{"formula": "the reaction CH3CH2CH2CH2* → CH3CH2CH2CH* + H* on Ir(111)", "xc": "RPBE//rev-vdW-DF2", "activation energy (Ea) relative to the adsorbed reactant state [eV]": 0.35}